Calculated properties

[DFT-r2SCAN] N in place of Si at the interface of MoSi2(110) on Si(111), 1.95×10¹⁴ per cm² (remark: another sort of site lies lower; the contact is strongly strained; an idealized interface; this method failed its lab check): segregation energy (from the interior of Si) = -1.59 eV, segregation energy (from the interior of MoSi2) = -3.32 eV, partition energy (inside MoSi2 less inside Si) = 1.73 eV